{"compound": "AgLuMg2", "space_group": "F-43m", "method": "LDA", "density of states within about 0.2 eV of the Fermi energy [states/eV per atom]": 0.631, "Fermi-surface average of v_F [10⁵ m/s]": 4.945}
{"compound": "Nb3CN2", "space_group": "I4/mmm", "method": "vdW-DF-C09", "density of states within about 0.2 eV of the Fermi energy [states/eV per atom]": 0.473}
{"compound": "ordered ScTe0.5Se0.5", "space_group": "P63/mmc", "method": "PBEsol+SOC", "density of states within about 0.2 eV of the Fermi energy [states/eV per atom]": 0.408}
{"compound": "ZnPtHfMg", "space_group": "F-43m", "system": "under biaxial strain of +1.5% in the (001) plane, other dimensions fixed", "method": "r2SCAN", "density of states within about 0.2 eV of the Fermi energy [states/eV per atom]": 0.440, "Fermi-surface average of v_F [10⁵ m/s]": 4.597, "E(ε) − E(0) [meV per atom]": 6.410, "avg. in-plane stress (+ = tension) [GPa]": 3.928}
{"compound": "TiRu2Ge", "space_group": "Fm-3m", "method": "PBEsol", "density of states within about 0.2 eV of the Fermi energy [states/eV per atom]": 0.045}
{"compound": "Co3NiSi4", "space_group": "R3", "method": "TASK", "density of states within about 0.2 eV of the Fermi energy [states/eV per atom]": 0.363}
{"compound": "HgAu2GeTe4", "space_group": "I-42m", "system": "uniaxial strain ε = -0.5% along [100]", "method": "PBEsol", "density of states within about 0.2 eV of the Fermi energy [states/eV per atom]": 0.170, "E(ε) − E(0) [meV per atom]": 0.062, "σ (uniaxial, tension positive) [GPa]": -0.122}
{"compound": "RuNiGaSi", "space_group": "Pmmm", "system": "on the lattice of RuNiGaAl", "method": "WC", "density of states within about 0.2 eV of the Fermi energy [states/eV per atom]": 0.615, "Fermi-surface average of v_F [10⁵ m/s]": 3.558, "maximum atom-resolved spin moment [μB]": 0.000}
{"compound": "GaAl4N4As", "space_group": "Imm2", "method": "PBEsol", "density of states within about 0.2 eV of the Fermi energy [states/eV per atom]": 0.129, "Hill shear modulus [GPa]": 59.95, "Hill-averaged Young's modulus [GPa]": 159.5, "ν_VRH": 0.330, "hardness (Vickers, empirical estimate) [GPa]": 9.052, "polycrystalline longitudinal elastic wave velocity v_l [km s⁻¹]": 7.598}
{"compound": "FeB", "space_group": "P-6m2", "system": "under biaxial strain of +2.25% in the (11-20) plane, other dimensions fixed", "method": "MS-PBEl", "density of states within about 0.2 eV of the Fermi energy [states/eV per atom]": 0.434, "Fermi-surface average of v_F [10⁵ m/s]": 3.673, "E(ε) − E(0) [meV per atom]": 18.41, "avg. in-plane stress (+ = tension) [GPa]": 15.70}
{"compound": "RuNi2Mo", "space_group": "P4/mmm", "method": "LDA", "density of states within about 0.2 eV of the Fermi energy [states/eV per atom]": 1.524, "Fermi-surface average of v_F [10⁵ m/s]": 2.651}
{"compound": "ordered ScTe0.5S0.5", "space_group": "R3m", "method": "r2SCAN+D3(BJ)-ATM", "density of states within about 0.2 eV of the Fermi energy [states/eV per atom]": 0.216, "Fermi-surface average of v_F [10⁵ m/s]": 2.870}